First-principles data

hydroxylated (-111) surface of monoclinic ZrO2 with 4.5 bridging OH groups per nm², surface Zr atom (bonded to 6 O, and to 2 O of the adsorbate; 1.1 Å below the adsorbate-free surface's top heavy atom) beside reacted acetylacetone (enol) (split into C5H7O2 (on Zr) and H (on O)), surface coverage 0.75 nm⁻²
functional: r2SCAN ΔSCF on r2SCAN+rVV10 geometries
remark: its lab check passed, but had no case like this; its calibration, in a metal, may not carry over; other products may be lower; less sure for a transition metal in a compound
Zr 3d5/2 core-electron binding energy (CEBE) from the adsorbate-free substrate's vacuum level on a scale anchored to one measured line: 186.56 eV